Relaxed structures from a DFT study of a neutral As atom on Si's site in clean Si(001)-2×1, strained by +1.5% in its plane

They can include metastable forms, forms that only their symmetry keeps from distorting, and reference structures, such as a clean host or a free molecule. Many lattices were held, and may come from another functional. Learned potentials proposed many of the starting structures, and made any amorphous part.

A slab (1 As, 32 H and 223 Si atoms, net moment 1 μB), relaxed in r2SCAN+rVV10 with the first 64 atoms held:
256
Lattice="15.6054 0 0 0 15.6054 0 0 0 30" pbc="T T F"
H 1.144 1.951 6
H 2.758 1.951 6
H 5.045 1.951 6
H 6.659 1.951 6
H 8.946 1.951 6
H 10.56 1.951 6
H 12.848 1.951 6
H 14.462 1.951 6
H 1.144 5.852 6
H 2.758 5.852 6
H 5.045 5.852 6
H 6.659 5.852 6
H 8.946 5.852 6
H 10.56 5.852 6
H 12.848 5.852 6
H 14.462 5.852 6
H 1.144 9.753 6
H 2.758 9.753 6
H 5.045 9.753 6
H 6.659 9.753 6
H 8.946 9.753 6
H 10.56 9.753 6
H 12.848 9.753 6
H 14.462 9.753 6
H 1.144 13.655 6
H 2.758 13.655 6
H 5.045 13.655 6
H 6.659 13.655 6
H 8.946 13.655 6
H 10.56 13.655 6
H 12.848 13.655 6
H 14.462 13.655 6
Si 0 1.951 6.955
Si 3.901 1.951 6.955
Si 7.803 1.951 6.955
Si 11.704 1.951 6.955
Si 0 5.852 6.955
Si 3.901 5.852 6.955
Si 7.803 5.852 6.955
Si 11.704 5.852 6.955
Si 0 9.753 6.955
Si 3.901 9.753 6.955
Si 7.803 9.753 6.955
Si 11.704 9.753 6.955
Si 0 13.655 6.955
Si 3.901 13.655 6.955
Si 7.803 13.655 6.955
Si 11.704 13.655 6.955
Si 0 0 8.3
Si 3.901 0 8.3
Si 7.803 0 8.3
Si 11.704 0 8.3
Si 0 3.901 8.3
Si 3.901 3.901 8.3
Si 7.803 3.901 8.3
Si 11.704 3.901 8.3
Si 0 7.803 8.3
Si 3.901 7.803 8.3
Si 7.803 7.803 8.3
Si 11.704 7.803 8.3
Si 0 11.704 8.3
Si 3.901 11.704 8.3
Si 7.803 11.704 8.3
Si 11.704 11.704 8.3
Si 1.951 0.001 9.639
Si 5.852 -0.001 9.647
Si 9.754 -0.001 9.638
Si 13.654 0 9.648
Si 1.951 3.901 9.639
Si 5.852 3.9 9.647
Si 9.753 3.901 9.638
Si 13.654 3.901 9.648
Si 1.951 7.803 9.639
Si 5.852 7.804 9.647
Si 9.754 7.803 9.638
Si 13.655 7.803 9.647
Si 1.951 11.704 9.64
Si 5.852 11.705 9.647
Si 9.753 11.705 9.638
Si 13.654 11.704 9.648
Si 1.95 1.952 10.98
Si 5.851 1.95 10.994
Si 9.754 1.95 10.977
Si 13.654 1.952 10.995
Si 1.949 5.852 10.978
Si 5.85 5.852 10.991
Si 9.755 5.852 10.976
Si 13.656 5.852 10.994
Si 1.95 9.752 10.981
Si 5.851 9.754 10.994
Si 9.754 9.754 10.978
Si 13.654 9.753 10.995
Si 1.95 13.655 10.978
Si 5.851 13.655 10.995
Si 9.754 13.655 10.978
Si 13.655 13.655 10.994
Si 0.009 1.949 12.331
Si 7.812 1.944 12.327
Si 11.693 1.95 12.331
Si 3.893 1.95 12.331
Si 0.009 5.852 12.331
Si 3.892 5.852 12.328
Si 7.812 5.853 12.323
Si 11.694 5.852 12.328
Si 0.009 9.754 12.331
Si 3.893 9.755 12.332
Si 7.812 9.759 12.327
Si 11.693 9.756 12.331
Si 0.009 13.655 12.33
Si 3.891 13.654 12.329
Si 7.812 13.655 12.328
Si 11.695 13.655 12.329
Si 0.009 -0.001 13.675
Si 3.882 -0.001 13.674
Si 11.688 -0.001 13.673
Si 0.016 3.901 13.672
Si 3.886 3.904 13.674
Si 7.82 3.901 13.662
Si 11.7 3.905 13.674
Si 0.008 7.803 13.674
Si 3.879 7.8 13.673
Si 7.812 7.803 13.665
Si 11.691 7.801 13.672
Si 0.016 11.705 13.673
Si 3.889 11.706 13.676
Si 7.82 11.706 13.673
Si 11.696 11.706 13.675
Si 7.812 15.603 13.676
Si 13.649 -0.001 14.989
Si 1.951 3.897 15.048
Si 5.863 3.883 14.982
Si 9.752 3.882 15.039
Si 13.661 3.899 14.992
Si 1.944 7.805 15.048
Si 5.851 7.821 14.983
Si 9.744 7.823 15.039
Si 13.649 7.807 14.991
Si 1.952 11.705 15.047
Si 5.857 11.71 14.986
Si 9.758 11.71 15.044
Si 13.661 11.707 14.99
Si 1.945 15.603 15.047
Si 5.845 15.6 14.987
Si 9.75 15.6 15.045
Si 5.845 1.942 16.324
Si 13.656 1.948 16.322
Si 5.796 5.851 16.285
Si 13.655 5.853 16.317
Si 5.844 9.763 16.323
Si 13.655 9.757 16.322
Si 5.85 13.655 16.325
Si 13.654 13.656 16.323
Si 1.947 1.948 16.401
Si 9.761 1.942 16.404
Si 1.944 5.851 16.395
Si 9.805 5.853 16.363
Si 1.946 9.755 16.401
Si 9.761 9.763 16.404
Si 1.948 13.655 16.402
Si 9.756 13.655 16.407
Si 3.937 1.948 17.706
Si 7.761 1.936 17.693
Si 11.751 1.947 17.708
Si 15.562 1.948 17.707
Si 3.926 5.85 17.722
As 7.757 5.854 17.705
Si 11.758 5.852 17.726
Si 15.56 5.854 17.709
Si 3.936 9.76 17.706
Si 7.761 9.768 17.691
Si 11.75 9.76 17.709
Si 15.561 9.754 17.706
Si 3.94 13.653 17.705
Si 7.76 13.657 17.704
Si 11.748 13.654 17.708
Si 15.562 13.657 17.706
Si 15.523 3.901 19.044
Si 3.975 7.81 19.044
Si 15.522 11.706 19.045
Si 3.98 15.603 19.047
Si 15.57 -0.001 19.053
Si 7.732 3.848 19.092
Si 3.927 3.894 19.054
Si 11.745 3.894 19.054
Si 11.789 7.811 19.051
Si 15.57 7.805 19.051
Si 7.778 7.858 19.093
Si 3.932 11.707 19.054
Si 7.724 11.709 19.056
Si 11.738 11.708 19.056
Si 7.77 15.601 19.061
Si 11.783 15.603 19.052
Si 9.784 -0.001 20.275
Si 1.912 3.901 20.272
Si 9.742 3.91 20.286
Si 1.978 7.802 20.27
Si 9.799 7.798 20.287
Si 1.914 11.705 20.268
Si 9.724 11.709 20.274
Si 1.981 15.604 20.267
Si 5.875 -0.001 20.512
Si 13.682 0 20.513
Si 5.806 3.908 20.523
Si 13.632 3.902 20.516
Si 5.862 7.796 20.518
Si 13.686 7.803 20.517
Si 5.821 11.706 20.512
Si 13.628 11.705 20.512
Si 1.947 1.947 21.578
Si 9.745 1.947 21.584
Si 1.947 5.852 21.579
Si 9.749 5.853 21.6
Si 1.946 9.754 21.575
Si 9.743 9.763 21.584
Si 1.95 13.654 21.579
Si 9.752 13.657 21.587
Si 5.854 1.946 21.902
Si 13.652 1.95 21.9
Si 5.851 5.854 21.914
Si 13.652 5.852 21.903
Si 5.853 9.758 21.902
Si 13.65 9.756 21.901
Si 5.853 13.656 21.903
Si 13.653 13.655 21.901
Si 3.777 1.855 23.106
Si 11.58 1.86 23.107
Si 0.119 2.049 23.109
Si 7.923 2.049 23.113
Si 0.12 5.753 23.111
Si 7.921 5.756 23.122
Si 11.584 5.95 23.117
Si 3.772 5.954 23.112
Si 3.774 9.653 23.103
Si 11.577 9.658 23.105
Si 7.921 9.849 23.113
Si 0.118 9.85 23.108
Si 0.12 13.555 23.108
Si 7.922 13.559 23.112
Si 3.78 13.756 23.109
Si 11.583 13.754 23.111
Si 0.994 -0.001 23.831
Si 8.795 0 23.826
Si 2.902 3.903 23.833
Si 10.705 3.904 23.827
Si 0.995 7.802 23.831
Si 8.795 7.804 23.832
Si 2.906 11.706 23.828
Si 10.706 11.708 23.824
Si 3.222 0.003 24.513
Si 11.022 0.006 24.506
Si 0.676 3.9 24.516
Si 8.48 3.899 24.521
Si 3.221 7.807 24.518
Si 11.022 7.807 24.513
Si 0.68 11.701 24.511
Si 8.482 11.704 24.512

A slab (1 As, 32 H and 223 Si atoms, net moment 1 μB), relaxed in r2SCAN+rVV10 with the first 64 atoms held:
256
Lattice="15.6054 0 0 0 15.6054 0 0 0 30" pbc="T T F"
H 1.144 1.951 6
H 2.758 1.951 6
H 5.045 1.951 6
H 6.659 1.951 6
H 8.946 1.951 6
H 10.56 1.951 6
H 12.848 1.951 6
H 14.462 1.951 6
H 1.144 5.852 6
H 2.758 5.852 6
H 5.045 5.852 6
H 6.659 5.852 6
H 8.946 5.852 6
H 10.56 5.852 6
H 12.848 5.852 6
H 14.462 5.852 6
H 1.144 9.753 6
H 2.758 9.753 6
H 5.045 9.753 6
H 6.659 9.753 6
H 8.946 9.753 6
H 10.56 9.753 6
H 12.848 9.753 6
H 14.462 9.753 6
H 1.144 13.655 6
H 2.758 13.655 6
H 5.045 13.655 6
H 6.659 13.655 6
H 8.946 13.655 6
H 10.56 13.655 6
H 12.848 13.655 6
H 14.462 13.655 6
Si 0 1.951 6.955
Si 3.901 1.951 6.955
Si 7.803 1.951 6.955
Si 11.704 1.951 6.955
Si 0 5.852 6.955
Si 3.901 5.852 6.955
Si 7.803 5.852 6.955
Si 11.704 5.852 6.955
Si 0 9.753 6.955
Si 3.901 9.753 6.955
Si 7.803 9.753 6.955
Si 11.704 9.753 6.955
Si 0 13.655 6.955
Si 3.901 13.655 6.955
Si 7.803 13.655 6.955
Si 11.704 13.655 6.955
Si 0 0 8.3
Si 3.901 0 8.3
Si 7.803 0 8.3
Si 11.704 0 8.3
Si 0 3.901 8.3
Si 3.901 3.901 8.3
Si 7.803 3.901 8.3
Si 11.704 3.901 8.3
Si 0 7.803 8.3
Si 3.901 7.803 8.3
Si 7.803 7.803 8.3
Si 11.704 7.803 8.3
Si 0 11.704 8.3
Si 3.901 11.704 8.3
Si 7.803 11.704 8.3
Si 11.704 11.704 8.3
Si 1.951 0 9.639
Si 5.852 -0.001 9.646
Si 9.754 -0.001 9.638
Si 13.655 0 9.648
Si 1.95 3.899 9.64
Si 5.854 3.893 9.648
Si 9.751 3.894 9.639
Si 13.655 3.898 9.648
Si 1.951 7.802 9.64
Si 5.853 7.802 9.643
Si 9.753 7.802 9.634
Si 13.655 7.802 9.649
Si 1.95 11.706 9.639
Si 5.854 11.711 9.648
Si 9.751 11.71 9.639
Si 13.655 11.706 9.648
Si 1.948 1.949 10.98
Si 5.848 1.947 10.999
Si 9.756 1.947 10.983
Si 13.656 1.949 10.996
Si 1.946 5.851 10.977
Si 5.832 5.854 10.989
Si 9.772 5.855 10.974
Si 13.66 5.85 10.993
Si 5.832 9.75 10.989
Si 9.772 9.749 10.974
Si 1.946 9.754 10.977
Si 13.66 9.755 10.993
Si 1.948 13.656 10.98
Si 5.848 13.657 10.999
Si 9.756 13.657 10.983
Si 13.656 13.656 10.996
Si 0.009 1.948 12.333
Si 3.888 1.947 12.333
Si 7.811 1.944 12.327
Si 11.697 1.947 12.333
Si 0.009 5.849 12.335
Si 3.882 5.841 12.335
Si 7.81 5.796 12.295
Si 11.704 5.841 12.335
Si 0.009 9.755 12.335
Si 3.882 9.763 12.335
Si 7.81 9.807 12.295
Si 11.704 9.763 12.335
Si 0.009 13.656 12.333
Si 3.888 13.658 12.332
Si 7.811 13.659 12.327
Si 11.697 13.657 12.333
Si 0.009 -0.001 13.679
Si 3.881 -0.001 13.68
Si 7.812 -0.002 13.685
Si 11.688 -0.001 13.68
Si 0.017 3.897 13.677
Si 3.885 3.893 13.681
Si 7.819 3.884 13.695
Si 11.7 3.893 13.68
Si 0.01 7.801 13.674
Si 3.87 7.802 13.661
As 7.811 7.801 13.677
Si 11.703 7.802 13.661
Si 0.017 11.706 13.677
Si 3.885 11.71 13.68
Si 7.819 11.719 13.695
Si 11.7 11.711 13.681
Si 5.848 3.89 14.995
Si 13.663 3.897 14.996
Si 5.791 7.801 15.038
Si 13.654 7.801 15.001
Si 5.848 11.712 14.995
Si 13.663 11.705 14.997
Si 5.843 15.604 14.994
Si 13.65 15.604 14.995
Si 1.944 -0.001 15.053
Si 9.751 -0.001 15.052
Si 1.95 3.897 15.054
Si 9.764 3.891 15.052
Si 1.943 7.802 15.057
Si 9.806 7.802 15.091
Si 1.95 11.706 15.054
Si 9.764 11.712 15.053
Si 5.85 1.944 16.333
Si 13.654 1.947 16.329
Si 5.857 5.831 16.337
Si 13.655 5.847 16.326
Si 5.857 9.771 16.337
Si 13.655 9.754 16.327
Si 5.85 13.658 16.332
Si 13.654 13.655 16.328
Si 1.948 1.947 16.409
Si 9.752 1.944 16.413
Si 1.947 5.848 16.407
Si 9.746 5.833 16.416
Si 1.947 9.755 16.407
Si 9.745 9.77 16.416
Si 1.948 13.655 16.409
Si 9.752 13.658 16.413
Si 3.94 1.949 17.712
Si 7.759 1.946 17.714
Si 11.746 1.949 17.711
Si 15.561 1.947 17.712
Si 3.936 5.852 17.713
Si 7.76 5.852 17.724
Si 11.75 5.852 17.712
Si 15.561 5.852 17.712
Si 3.936 9.749 17.713
Si 11.749 9.75 17.712
Si 7.759 9.75 17.725
Si 15.561 9.75 17.713
Si 3.94 13.652 17.712
Si 7.758 13.656 17.714
Si 11.746 13.652 17.712
Si 15.561 13.655 17.712
Si 3.936 3.899 19.057
Si 7.721 3.895 19.058
Si 11.733 3.898 19.056
Si 15.524 3.9 19.05
Si 3.98 7.8 19.055
Si 7.767 7.801 19.067
Si 11.78 7.801 19.055
Si 15.569 7.801 19.057
Si 3.935 11.703 19.057
Si 7.721 11.707 19.058
Si 11.733 11.703 19.056
Si 15.523 11.703 19.05
Si 3.98 15.603 19.053
Si 7.766 15.604 19.061
Si 11.78 15.603 19.053
Si 15.569 15.603 19.057
Si 1.918 3.9 20.271
Si 9.721 3.899 20.278
Si 1.979 7.798 20.274
Si 9.783 7.8 20.281
Si 1.918 11.699 20.272
Si 9.721 11.702 20.278
Si 1.98 15.602 20.272
Si 9.782 15.603 20.276
Si 5.822 3.899 20.52
Si 13.625 3.901 20.513
Si 5.875 7.799 20.523
Si 13.68 7.8 20.517
Si 5.821 11.7 20.52
Si 13.625 11.699 20.514
Si 5.876 15.602 20.518
Si 13.679 15.602 20.514
Si 1.95 1.947 21.578
Si 9.751 1.947 21.585
Si 1.948 5.848 21.584
Si 9.75 5.849 21.587
Si 1.948 9.749 21.582
Si 9.75 9.752 21.587
Si 1.949 13.651 21.58
Si 9.75 13.653 21.586
Si 5.85 1.946 21.907
Si 13.65 1.949 21.9
Si 5.848 5.848 21.91
Si 13.65 5.849 21.904
Si 5.848 9.75 21.91
Si 13.649 9.75 21.904
Si 5.849 13.651 21.907
Si 13.65 13.651 21.901
Si 3.775 1.85 23.11
Si 11.58 1.85 23.111
Si 0.119 2.046 23.104
Si 7.923 2.045 23.113
Si 0.118 5.75 23.11
Si 7.922 5.75 23.115
Si 3.774 5.948 23.114
Si 11.579 5.948 23.113
Si 3.773 9.651 23.113
Si 11.579 9.652 23.114
Si 0.118 9.847 23.108
Si 7.922 9.848 23.115
Si 0.118 13.551 23.105
Si 7.922 13.553 23.113
Si 11.58 13.749 23.111
Si 3.775 13.75 23.111
Si 2.899 3.899 23.83
Si 10.705 3.899 23.83
Si 0.993 7.798 23.831
Si 8.798 7.799 23.833
Si 2.899 11.702 23.83
Si 10.704 11.702 23.83
Si 0.992 15.601 23.824
Si 8.798 15.601 23.831
Si 0.673 3.895 24.514
Si 8.48 3.897 24.519
Si 3.218 7.8 24.521
Si 11.023 7.8 24.52
Si 0.673 11.7 24.513
Si 8.479 11.701 24.519
Si 3.215 15.603 24.514
Si 11.024 15.603 24.515

A slab (1 As, 32 H and 223 Si atoms, net moment 1 μB), relaxed in r2SCAN+rVV10 with the first 64 atoms held:
256
Lattice="15.6054 0 0 0 15.6054 0 0 0 30" pbc="T T F"
H 1.144 1.951 6
H 2.758 1.951 6
H 5.045 1.951 6
H 6.659 1.951 6
H 8.946 1.951 6
H 10.56 1.951 6
H 12.848 1.951 6
H 14.462 1.951 6
H 1.144 5.852 6
H 2.758 5.852 6
H 5.045 5.852 6
H 6.659 5.852 6
H 8.946 5.852 6
H 10.56 5.852 6
H 12.848 5.852 6
H 14.462 5.852 6
H 1.144 9.753 6
H 2.758 9.753 6
H 5.045 9.753 6
H 6.659 9.753 6
H 8.946 9.753 6
H 10.56 9.753 6
H 12.848 9.753 6
H 14.462 9.753 6
H 1.144 13.655 6
H 2.758 13.655 6
H 5.045 13.655 6
H 6.659 13.655 6
H 8.946 13.655 6
H 10.56 13.655 6
H 12.848 13.655 6
H 14.462 13.655 6
Si 0 1.951 6.955
Si 3.901 1.951 6.955
Si 7.803 1.951 6.955
Si 11.704 1.951 6.955
Si 0 5.852 6.955
Si 3.901 5.852 6.955
Si 7.803 5.852 6.955
Si 11.704 5.852 6.955
Si 0 9.753 6.955
Si 3.901 9.753 6.955
Si 7.803 9.753 6.955
Si 11.704 9.753 6.955
Si 0 13.655 6.955
Si 3.901 13.655 6.955
Si 7.803 13.655 6.955
Si 11.704 13.655 6.955
Si 0 0 8.3
Si 3.901 0 8.3
Si 7.803 0 8.3
Si 11.704 0 8.3
Si 0 3.901 8.3
Si 3.901 3.901 8.3
Si 7.803 3.901 8.3
Si 11.704 3.901 8.3
Si 0 7.803 8.3
Si 3.901 7.803 8.3
Si 7.803 7.803 8.3
Si 11.704 7.803 8.3
Si 0 11.704 8.3
Si 3.901 11.704 8.3
Si 7.803 11.704 8.3
Si 11.704 11.704 8.3
Si 1.95 0 9.639
Si 5.852 0 9.647
Si 9.753 0 9.638
Si 13.655 -0.001 9.647
Si 1.951 3.899 9.639
Si 5.854 3.894 9.648
Si 9.751 3.894 9.639
Si 13.655 3.898 9.648
Si 1.95 7.802 9.64
Si 5.853 7.802 9.643
Si 9.752 7.802 9.634
Si 13.655 7.802 9.648
Si 1.951 11.706 9.639
Si 5.855 11.711 9.648
Si 9.751 11.71 9.639
Si 13.655 11.706 9.648
Si 1.95 1.949 10.98
Si 5.849 1.947 10.999
Si 9.757 1.947 10.983
Si 13.657 1.948 10.996
Si 13.661 5.849 10.992
Si 1.947 5.85 10.977
Si 5.833 5.855 10.989
Si 9.773 5.855 10.975
Si 5.834 9.75 10.99
Si 9.773 9.749 10.975
Si 1.947 9.754 10.977
Si 13.661 9.754 10.993
Si 1.95 13.655 10.98
Si 5.85 13.657 10.999
Si 9.757 13.657 10.983
Si 13.657 13.655 10.996
Si 0.011 1.948 12.333
Si 3.889 1.946 12.332
Si 7.813 1.945 12.328
Si 11.699 1.946 12.332
Si 0.011 5.848 12.334
Si 3.883 5.842 12.335
Si 7.811 5.795 12.296
Si 11.706 5.842 12.335
Si 0.011 9.755 12.334
Si 3.884 9.761 12.335
Si 7.812 9.808 12.296
Si 11.706 9.761 12.335
Si 0.01 13.655 12.333
Si 3.889 13.658 12.333
Si 7.813 13.658 12.328
Si 11.699 13.658 12.333
Si 0.018 -0.001 13.677
Si 3.89 -0.001 13.681
Si 7.821 -0.001 13.683
Si 11.698 0 13.681
Si 0.012 3.897 13.678
Si 3.88 3.894 13.679
Si 7.813 3.884 13.698
Si 11.695 3.894 13.678
Si 0.02 7.801 13.672
Si 3.88 7.802 13.663
As 7.822 7.801 13.676
Si 11.714 7.802 13.663
Si 0.012 11.705 13.678
Si 3.88 11.71 13.678
Si 7.813 11.718 13.699
Si 11.695 11.71 13.678
Si 5.856 -0.002 14.994
Si 13.664 -0.002 14.994
Si 5.839 3.89 14.996
Si 13.655 3.896 14.996
Si 5.805 7.802 15.037
Si 13.67 7.801 15.001
Si 5.839 11.712 14.995
Si 13.655 11.705 14.996
Si 1.954 -0.001 15.052
Si 9.761 -0.001 15.051
Si 1.945 3.897 15.053
Si 9.76 3.891 15.052
Si 1.952 7.801 15.057
Si 9.818 7.801 15.091
Si 1.946 11.706 15.053
Si 9.76 11.712 15.052
Si 5.854 1.943 16.332
Si 13.659 1.947 16.328
Si 5.861 5.831 16.337
Si 13.661 5.847 16.326
Si 5.86 9.771 16.336
Si 13.66 9.754 16.326
Si 5.853 13.659 16.333
Si 13.658 13.655 16.328
Si 1.952 1.947 16.409
Si 9.756 1.944 16.412
Si 1.952 5.848 16.406
Si 9.751 5.832 16.416
Si 1.951 9.754 16.406
Si 9.749 9.77 16.416
Si 1.952 13.655 16.408
Si 9.756 13.658 16.412
Si 3.944 1.946 17.712
Si 7.763 1.949 17.713
Si 11.752 1.947 17.71
Si 15.566 1.95 17.711
Si 7.765 5.849 17.723
Si 15.567 5.849 17.712
Si 3.941 5.854 17.712
Si 11.755 5.855 17.711
Si 3.941 9.746 17.712
Si 11.754 9.746 17.711
Si 7.763 9.753 17.723
Si 15.566 9.753 17.712
Si 3.944 13.655 17.711
Si 7.763 13.653 17.712
Si 11.751 13.655 17.71
Si 15.566 13.652 17.711
Si 11.785 3.898 19.049
Si 3.986 11.702 19.05
Si 11.784 11.702 19.049
Si 3.987 3.898 19.05
Si 7.774 3.894 19.062
Si 15.576 3.899 19.055
Si 3.939 7.8 19.06
Si 7.727 7.801 19.06
Si 11.741 7.8 19.058
Si 15.529 7.8 19.05
Si 7.773 11.707 19.061
Si 15.575 11.702 19.055
Si 3.938 15.602 19.058
Si 7.727 15.603 19.054
Si 11.741 15.603 19.056
Si 15.529 15.603 19.05
Si 1.987 3.9 20.271
Si 9.79 3.898 20.276
Si 1.922 7.799 20.274
Si 9.729 7.8 20.278
Si 1.986 11.698 20.271
Si 9.789 11.701 20.276
Si 1.922 15.602 20.272
Si 9.727 15.603 20.275
Si 5.883 3.898 20.518
Si 13.686 3.9 20.512
Si 5.827 7.799 20.521
Si 13.633 7.799 20.515
Si 5.882 11.7 20.518
Si 13.685 11.697 20.513
Si 5.828 15.601 20.517
Si 13.632 15.601 20.513
Si 1.956 1.947 21.58
Si 9.758 1.946 21.584
Si 1.956 5.848 21.582
Si 9.759 5.848 21.584
Si 1.955 9.749 21.582
Si 9.758 9.751 21.585
Si 1.957 13.65 21.578
Si 9.759 13.652 21.583
Si 5.857 1.946 21.906
Si 13.657 1.947 21.899
Si 5.857 5.847 21.907
Si 13.659 5.848 21.903
Si 5.856 9.75 21.907
Si 13.658 9.749 21.903
Si 13.657 13.649 21.899
Si 5.857 13.65 21.906
Si 7.93 1.848 23.112
Si 0.125 1.851 23.104
Si 3.783 2.046 23.11
Si 11.588 2.046 23.11
Si 3.783 5.749 23.112
Si 11.588 5.751 23.111
Si 0.127 5.947 23.109
Si 7.932 5.946 23.112
Si 0.126 9.65 23.11
Si 7.93 9.65 23.112
Si 3.782 9.848 23.112
Si 11.587 9.848 23.111
Si 3.783 13.552 23.11
Si 11.587 13.553 23.11
Si 0.126 13.746 23.103
Si 7.931 13.748 23.11
Si 1.001 3.897 23.827
Si 8.805 3.896 23.829
Si 2.909 7.799 23.831
Si 10.711 7.8 23.829
Si 1.002 11.698 23.827
Si 8.805 11.699 23.829
Si 2.908 15.602 23.827
Si 10.713 15.602 23.827
Si 3.226 3.897 24.517
Si 11.031 3.898 24.515
Si 0.683 7.797 24.516
Si 8.486 7.797 24.519
Si 3.226 11.701 24.518
Si 11.03 11.701 24.516
Si 0.68 15.6 24.505
Si 8.488 15.6 24.516
